Within mBEEF, zinc metasilicate (R3c) is found to have a directional harmonic mean hole mass ⟨1/mh*⟩⁻¹ of 1.990 m0.